r2SCAN, of the electrons alone, at long wavelengths predicts that Na₂Zr(OH)₆ (space group P3̄) has a Δn of 0.068 and a RI of 1.628.

r²SCAN predicts that KMo2SbO8 (space group P-1) has a ΔEf of -2.03 eV/atom.

PBEsol predicts that ScBeSi (space group P4/nmm) has a logarithmic average phonon frequency ω_log of 26.0 meV, a defect-free London length λL of 58 nm, a coherence length ξ of the defect-free superconductor of 718 nm and a λ⟨ω²⟩ of 471 meV².

r2SCAN+rVV10 gives NbSbS₂ (space group P6₃/mmc) a fraction of incident solar radiation absorbed by a flat surface of 45 %, a −ε1/ε2 at 633 nm of 0.06, a reflectance at 633 nm of 52 %, a daylight transmittance at a film thickness of 10 nm of 33 %, a polarization contrast in reflectance at 633 nm of 12 points and a middle principal plasma frequency normalised by the highest of 1.

HSE06 predicts that La₂Si₆O₁₅ (space group P6₃/m) has a computed minimum direct energy gap of 7.02 eV.

r2SCAN+rVV10 predicts that SnICl (space group Pmn21) has a lowest optical phonon frequency at Γ of -13 1/cm, a maximum zone-center phonon frequency with LO-TO splitting of 274 1/cm and a smallest principal static dielectric constant of 13.55.

r2SCAN, of the electrons alone predicts that TaOF3 (space group Imm2) has a Δn of 0.427 and a RI of 1.785.

HSE06 gives LuTiNbO₆ (space group Cm) a computed minimum direct energy gap of 5.07 eV.